First-principles data

## LiRh$_{2}$Be$_{2}$ in P4/mbm
DFT (r2SCAN) results
nearest neighbours (Be–Be): 2.17 Å
nearest neighbours (Rh–Be): 2.29 Å
nearest neighbours (Li–Be): 2.40 Å

## Y$_{2}$ON in R$\bar{3}$m
DFT (r2SCAN) results
nearest neighbours (Y–N): 2.39 Å
nearest neighbours (Y–O): 2.45 Å

## Nb$_{3}$AsS$_{3}$ in P6$_{3}$/m
DFT (r2SCAN) results
nearest neighbours (Nb–S): 2.48 Å
nearest neighbours (Nb–As): 2.64 Å

## CaVO$_{2}$ in R$\bar{3}$m
r²SCAN+U results
nearest neighbours (V–O): 2.20 Å
nearest neighbours (Ca–O): 2.33 Å

## CaPtZn$_{2}$ in Pnma
DFT (r2SCAN) results
nearest neighbours (Pt–Zn): 2.55 Å
nearest neighbours (Ca–Pt): 2.89 Å

## CuFe2S4 in R3m
DFT (r2SCAN) results
nearest neighbours (Cu–S): 2.22 Å
nearest neighbours (Fe–S): 2.26 Å

## Y$_{3}$Sc$_{3}$IrGe$_{2}$ in Amm2
DFT (r2SCAN) results
nearest neighbours (Sc–Ir): 2.74 Å
nearest neighbours (Sc–Ge): 2.91 Å
nearest neighbours (Y–Ir): 2.99 Å
nearest neighbours (Y–Ge): 3.07 Å

## La$_{2}$WO$_{6}$ in P2$_{1}$2$_{1}$2$_{1}$
DFT (r2SCAN) results
nearest neighbours (W–O): 1.84 Å
nearest neighbours (La–O): 2.34 Å